Crystal  Symmetry  Case  Method  Remark  Peak τ-scaled power factor σS²/τ at 300 K under the constraint abs(S) ≥ 100 μV K⁻¹ [×10¹⁰ W/(m K² s)]  Peak τ-scaled power factor σS²/τ at 600 K under the constraint abs(S) ≥ 100 μV K⁻¹ [×10¹⁰ W/(m K² s)]
monoclinic Zn₂Sn₂SbP₃  C2, no. 5  CB electrons  r²SCAN+SOC  The undoped crystal's own electrons and holes change the coefficient by 10 μV/K or more up to 10¹⁸ per cm³ at 900 K, and the second set's often at heavier doping and lower temperature too. Those values hang on the gap, and on giving electrons and holes the same relaxation time. r2SCAN usually makes a gap too narrow. HSE06 gives these bands a gap of 1.00 eV  3.1  30